First-principles data

HSE06 predicts that oxygen interstitial defect in amorphous In-Ga-Zn oxide of metal composition In:Ga:Zn = 3:1:1 (at a site where it rests at charge 0 as a peroxide ion, with O bonded to Zn at 2.00 Å, In at 2.19 Å, In at 2.21 Å, and O bonded to In at 2.33 Å, In at 2.42 Å, Zn at 2.50 Å, In at 2.55 Å) (remark: a learned potential made the glass; not checked against measurements, and a related check on crystals missed; the RPA puts such levels lower in energy; one site in one model) has a transition level below conduction band (0/-2) of 0.72 eV.
rev-vdW-DF2 predicts that substitutional Al on the B site (Al_B) in freestanding monolayer h-BN (remark: the conduction band edge is a weakly bound state; such values missed their lab check) has a transition level below conduction band (0/-1) of 0.55 eV.